Simulation summary

Cd2SSe (Pmn2_1), (100) surface, 6.3 Å thick
functional: DFT (LDA)
surface energy: 0.5 J m-2